At the r²SCAN level, cubic palladium disulfide shows a mean atoms-in-molecules (AIM) basin volume for Pd of 16.0 Å^3 and a mean atoms-in-molecules (AIM) basin volume for S of 18.0 Å^3. At the r²SCAN+rVV10 level, La2AuAs [Cmcm] shows a mean atoms-in-molecules (AIM) basin volume for La of 23.6 Å^3, a mean atoms-in-molecules (AIM) basin volume for Au of 32.3 Å^3 and a mean atoms-in-molecules (AIM) basin volume for As of 34.8 Å^3. According to r²SCAN+rVV10, PF5 (phosphorus pentafluoride) [P6_3/mmc] has a mean atoms-in-molecules (AIM) basin volume for P of 2.4 Å^3 and a mean atoms-in-molecules (AIM) basin volume for F of 14.3 Å^3. At the r²SCAN level, TiMo3 [P2_1/m] shows a mean atoms-in-molecules (AIM) basin volume for Ti of 10.1 Å^3 and a mean atoms-in-molecules (AIM) basin volume for Mo of 17.5 Å^3.